Calculated properties

[HSE06] interstitial oxygen close to the interface of o-Hf0.5Zr0.5O2(100) with amorphous SiO2, 1.6 Å into the orthorhombic Hf0.5Zr0.5O2 from interface 2, bonded to 2 Hf + 1 O + 1 Zr at charge +2, bonded to 1 Hf + 2 Zr at charge -2 (remark: one site in one model; its depth differs with its charge; this method missed its lab check; includes rebonding): vertical level above valence band of orthorhombic Hf0.5Zr0.5O2 (charge +2 to +1) = 5.26 eV, relaxation energy after the vertical transition (charge +2 to +1) = 4.58 eV, mass-weighted displacement ΔQ between the charge states (+2/+1) = 17.3 amu^½ Å